First-principles data

formula; case; theory; remark; site-to-site variation (standard deviation) of ΔH_f for the defect with charge 0 [eV]
N occupying the oxygen site in amorphous 3:1:2 In-Ga-Zn oxide; E_F at the CBM, chemical potentials referenced to ½N2 and ½O2; DD-PBE0; "a learned potential made the glass; not checked against measurements, and a related check on crystals missed; a single hole may be bound too weakly"; 0.13